First-principles data

| formula | symmetry | system | theory | remark | result |
|---|---|---|---|---|---|
| RhClI2 | C2/m | - | PBEsol+DMFT | - | largest lasting moment of a d shell in the paramagnet 0.021 μB; largest instantaneous moment of a d shell 1.134 μB |
| ordered W0.5Mo0.5S0.25Te1.75 | P3m1 | neutral Te vacancy defect (site 3 of 7), 36-atom host supercell | PBEsol+DMFT | - | largest lasting moment of a d shell in the paramagnet 0.158 μB; largest instantaneous moment of a d shell 1.831 μB |
| half-Heusler TaCoSn | - | - | PBEsol+DMFT | - | largest lasting moment of a d shell in the paramagnet 0.011 μB; largest instantaneous moment of a d shell 1.378 μB |
| KMnF2Cl2 | C2/m | - | PBEsol+DMFT | not the ground state | largest lasting moment of a d shell in the paramagnet 3.951 μB; largest instantaneous moment of a d shell 4.016 μB |
| LiCrP2O7 | P21 | N substitutional on O (site 1 of 7), on 1 of 28 sublattice sites | PBEsol+DMFT | - | largest lasting moment of a d shell in the paramagnet 2.946 μB; largest instantaneous moment of a d shell 3.073 μB |
| Li2NiO2 | - | (0001) film, with a thickness of about 10 Å | PBEsol+DMFT | - | largest lasting moment of a d shell in the paramagnet 1.886 μB; largest instantaneous moment of a d shell 1.915 μB |
| Ba3Fe2InO9 | P-3m1 | Ga substitutional on Fe, on 1 of 4 sublattice sites | PBEsol+DMFT | - | largest lasting moment of a d shell in the paramagnet 3.057 μB; largest instantaneous moment of a d shell 3.301 μB |
| Fe5Pt4Ni | Pmmm | - | PBEsol+DMFT | - | largest lasting moment of a d shell in the paramagnet 2.498 μB; largest instantaneous moment of a d shell 2.759 μB |
| VSn4S3Se7 | P3m1 | Bi substitutional on Sn (site 2 of 4), on 1 of 12 sublattice sites | PBEsol+DMFT | - | largest lasting moment of a d shell in the paramagnet 1.857 μB; largest instantaneous moment of a d shell 2.352 μB |
| RuCo4Cu3 | Pmmm | - | PBEsol+DMFT | - | largest lasting moment of a d shell in the paramagnet 0.990 μB; largest instantaneous moment of a d shell 1.661 μB; mass enhancement of the quasiparticles 2.531 |
| Ir3Rh15Al17Ga | Cm | - | PBEsol+DMFT | - | largest lasting moment of a d shell in the paramagnet 0.058 μB; largest instantaneous moment of a d shell 1.127 μB |
| MgRh2Zn3 | P21/m | (010) surface, 4.0 Å film | PBEsol+DMFT | - | largest lasting moment of a d shell in the paramagnet 0.065 μB; largest instantaneous moment of a d shell 0.998 μB; mass enhancement of the quasiparticles 1.079 |
| CoGa2 | P4/mmm | - | PBEsol+DMFT | - | largest lasting moment of a d shell in the paramagnet 0.129 μB; largest instantaneous moment of a d shell 1.367 μB; mass enhancement of the quasiparticles 1.248 |
| FeNi6 | I4/mmm | (100) surface, 3.7 Å film | PBEsol+DMFT | - | largest lasting moment of a d shell in the paramagnet 2.675 μB; largest instantaneous moment of a d shell 2.852 μB |
| MnFe6Pt2Ni | P4mm | - | PBEsol+DMFT | - | largest lasting moment of a d shell in the paramagnet 2.494 μB; largest instantaneous moment of a d shell 2.748 μB |
| Y2MnAuC | P4/mmm | N substitutional on C, on 1 of 6 sublattice sites | PBEsol+DMFT | - | largest lasting moment of a d shell in the paramagnet 3.132 μB; largest instantaneous moment of a d shell 3.385 μB |
| α-MoB2 | - | - | PBEsol+DMFT | - | largest lasting moment of a d shell in the paramagnet 0.143 μB; largest instantaneous moment of a d shell 1.750 μB |
| beta-Y2Si2O7 | C2/m | Cr substituting for Si, 10% Cr | PBEsol+DMFT | - | largest lasting moment of a d shell in the paramagnet 1.983 μB; largest instantaneous moment of a d shell 2.317 μB |
| 2H-WSe2 | P63/mmc | Cr substituting for W, 1 in 8 | PBEsol+DMFT | - | largest lasting moment of a d shell in the paramagnet 0.091 μB; largest instantaneous moment of a d shell 1.966 μB |
| CaLa2Cu2O6 | I4/mmm | - | PBEsol+DMFT | - | largest lasting moment of a d shell in the paramagnet 0.562 μB; largest instantaneous moment of a d shell 0.878 μB; mass enhancement of the quasiparticles 6.039 |
| MnFe2Si | Fm-3m | Pb substitutional on Mn, on 1 of 8 sublattice sites | PBEsol+DMFT | - | largest lasting moment of a d shell in the paramagnet 2.830 μB; largest instantaneous moment of a d shell 3.137 μB |
| CoV | Pm-3m | Fe substituting for Co, 1 in 16 | PBEsol+DMFT | - | largest lasting moment of a d shell in the paramagnet 0.851 μB; largest instantaneous moment of a d shell 1.986 μB |
| NaYCoWO6 | P21 | - | PBEsol+DMFT | - | largest lasting moment of a d shell in the paramagnet 2.830 μB; largest instantaneous moment of a d shell 2.866 μB |
| CrIr3 | Pm-3m | (311) face, 3.4 Å thick layer | PBEsol+DMFT | - | largest lasting moment of a d shell in the paramagnet 3.534 μB; largest instantaneous moment of a d shell 3.775 μB |
| Pt7Sn | Fm-3m | Ni substitutional on Pt (next to 12 Pt), on 1 of 28 sublattice sites | PBEsol+DMFT | - | largest lasting moment of a d shell in the paramagnet 0.535 μB; largest instantaneous moment of a d shell 1.062 μB |
| PdSi7O16 | P1 | middle pair | PBEsol+DMFT | - | largest lasting moment of a d shell in the paramagnet 1.003 μB; largest instantaneous moment of a d shell 1.435 μB |
| Heusler ErPd2Sn | - | (110) face, 7.1 Å thick layer | PBEsol+DMFT | - | largest lasting moment of a d shell in the paramagnet 0.010 μB; largest instantaneous moment of a d shell 0.732 μB; mass enhancement of the quasiparticles 1.012 |
| CoNi4Cu | P4/mmm | (101) face, 4.8 Å thick layer | PBEsol+DMFT | - | largest lasting moment of a d shell in the paramagnet 1.302 μB; largest instantaneous moment of a d shell 1.769 μB; mass enhancement of the quasiparticles 3.797 |
| TaRuFeAl | F-43m | Mn substitutional on Fe, on 1 of 8 sublattice sites | PBEsol+DMFT | - | largest lasting moment of a d shell in the paramagnet 0.613 μB; largest instantaneous moment of a d shell 1.892 μB |
| α-Cu2As2O7 | - | N substitutional on O (site 1 of 4), on 1 of 28 sublattice sites | PBEsol+DMFT | not the ground state; doubtful: the run may have ended in a false, metastable or unconverged electronic or spin state | largest lasting moment of a d shell in the paramagnet 0.969 μB; largest instantaneous moment of a d shell 1.043 μB |
| CrFe2AlB4 | Pmmm | - | PBEsol+DMFT | - | largest lasting moment of a d shell in the paramagnet 0.809 μB; largest instantaneous moment of a d shell 1.917 μB |
| TaFe4Au | F-43m | neutral Ta vacancy defect, 24-atom host supercell | PBEsol+DMFT | - | largest lasting moment of a d shell in the paramagnet 1.750 μB; largest instantaneous moment of a d shell 2.335 μB |